Computed values

## monoclinic MoNb$_2$Te$_6$ (C2/m), under biaxial strain of -1% in the (100) plane
r²SCAN+D3(BJ) results
lattice parameter a: 17.62 angstrom
b-axis lattice constant: 3.598 angstrom
c: 7.997 angstrom
density: 7.355 g/cc
⟨d$_{NN}$⟩: 2.719 angstrom
distance from niobium to the closest atom in its first coordination shell: 2.648 angstrom

## trigonal V$_2$HfSiC$_4$ (P3m1)
r2SCAN meta-GGA results
lattice parameter a: 3.317 angstrom
c: 10.15 angstrom
density: 6.118 g/cc
⟨d$_{NN}$⟩: 1.938 angstrom
distance from silicon to the closest atom in its first coordination shell: 1.839 angstrom
maximum distance from Si to its first-shell neighbors: 1.998 angstrom

## BeZn2SSe2 (Imm2)
DFT (PBEsol) results
lattice parameter a: 3.777 angstrom
b-axis lattice constant: 3.798 angstrom
c: 16.27 angstrom
density: 4.693 g/cc
⟨d$_{NN}$⟩: 2.293 angstrom

## monoclinic Bi2SSeTe (Pm)
r²SCAN+D3(BJ) results
lattice parameter a: 7.220 angstrom
b-axis lattice constant: 4.181 angstrom
c: 10.20 angstrom
density: 7.241 g/cc
⟨d$_{NN}$⟩: 2.878 angstrom
angle β between the conventional lattice vectors a and c: 102.0 deg